First-principles data

With r²SCAN+DMFT at 600 K, we obtain for Li₄Mo₃O₈ [C2] a fraction of states at the poorer edge of the gap from a single magnetic species in dynamical mean-field theory of 0.00 %.

Calculations on Li₂AgF₄ [C2/c] with r²SCAN+DMFT at 600 K yield a fraction of states at the poorer edge of the gap from a single magnetic species in dynamical mean-field theory of 49 %.

Calculations on Zn2VO4 [Imma] with PBEsol+DMFT at 600 K yield a fraction of states at the poorer edge of the gap from a single magnetic species in dynamical mean-field theory of 0.00 %.

With r²SCAN+DMFT at 600 K, we obtain for Mn4N3 [I4/mmm] a fraction of states at the poorer edge of the gap from a single magnetic species in dynamical mean-field theory of 0.00 % and a DMFT average long-lived local moment per Mn atom of 3.23 Bohr magnetons.

Calculations on Li₂MnSi₂O₆ [Fdd2] with PBEsol+DMFT at 600 K yield a fraction of states at the poorer edge of the gap from a single magnetic species in dynamical mean-field theory of 0.00 %.

With PBEsol+DMFT at 600 K, we obtain for Ni₅(SeO₃)₄Br₂ [P1̄] a fraction of states at the poorer edge of the gap from a single magnetic species in dynamical mean-field theory of 43 %.

With PBEsol+DMFT at 600 K, we obtain for BaCoO₂ [P3₁21] a fraction of states at the poorer edge of the gap from a single magnetic species in dynamical mean-field theory of 51 %.

Calculations on LiMo₂O₄ [Imma] with r²SCAN+DMFT at 600 K yield a fraction of states at the poorer edge of the gap from a single magnetic species in dynamical mean-field theory of 0.00 %.

Calculations on CaMoO3 [Pnma] with r²SCAN+DMFT at 600 K yield a fraction of states at the poorer edge of the gap from a single magnetic species in dynamical mean-field theory of 0.00 %.